DFT results

compound, case, theory, remark, I_IR per cell (E ⊥ surface) [km/mol]
amorphous Si₃N₄ with 4.3 NH₂/nm² and 4.3 NH/nm², "band of the wag of NH2 bonded to Si (mixed with the rock of CH3 bonded to Si; the lower in wavenumber of 2 such; one mode per cell) at the reacting site after the step N-H* + SiMe3(NMe2) → N-SiMe3* + HNMe2, 1.2 nm² per periodic cell", rev-vdW-DF2, "not checked against measurements; one small patch, and a learned potential made the glass; the product may have lower forms; less sure, as it couples to atoms that were held", 29